First-principles data

With r2SCAN+rVV10 shifted to the HSE06 gap, we obtain for Sm(OH)2Br in P21/m (remark: 4f levels left out) a direct absorption onset at α = 1 μm⁻¹ of 6.20 eV, a calculated absorption onset relative to the band gap of 0.81 eV, a direct absorption onset at α = 10 μm⁻¹ of 6.48 eV, a direct-transition absorption coefficient α(589 nm) of 0.00 per μm and an ideal solar cell efficiency for a 0.5 μm thick absorber with direct absorption only of 0.0 %.

With r2SCAN, we obtain for BaTb2O4 in Pnma a bulk modulus K of 124 GPa.

Calculations on Ca2AgBi intermetallic in P4/mmm, tetragonal with r2SCAN+rVV10 yield a DOS(E_F) of 0.27 per eV per atom.

With r2SCAN, we obtain for Mg4RhCu3 intermetallic in P4/mmm, tetragonal a width of the photon-energy range with hyperbolic dispersion of 0.00 eV and a mean imaginary part of the interband dielectric function from 800 to 2500 nm of 32.